- O interstitial in amorphous In-Ga-Zn-O (In:Ga:Zn = 1:2:1), charge 0, as a peroxide ion, with O bonded to Ga at 1.93 Å, Zn at 1.99 Å, and O bonded to Ga at 1.84 Å: r²SCAN (remark: a learned potential made the glass) O–O bond length 1.465 Å, highest harmonic frequency from a partial Hessian of the defect atoms only 924 1/cm, mean QTAIM charge of those O atoms -0.71 e
- O interstitial in amorphous InGaZnO4 (cooling rate 270 K/ps), charge 0, as a peroxide ion, with O bonded to In at 2.15 Å, In at 2.21 Å, Zn at 2.36 Å, and O bonded to Zn at 1.99 Å, Zn at 2.12 Å: r²SCAN (remark: a learned potential made the glass) O–O bond length 1.477 Å, highest harmonic frequency from a partial Hessian of the defect atoms only 874 1/cm, mean QTAIM charge of those O atoms -0.71 e
- interstitial O in amorphous Ga-Zn oxide (Ga:Zn = 1:1), charge 0, as a peroxide ion, with O bonded to Ga at 1.93 Å, Zn at 2.02 Å, and O bonded to Zn at 1.96 Å, Zn at 1.96 Å: r²SCAN (remark: a learned potential made the glass) O–O bond length 1.475 Å, highest harmonic frequency from a partial Hessian of the defect atoms only 892 1/cm, mean QTAIM charge of those O atoms -0.72 e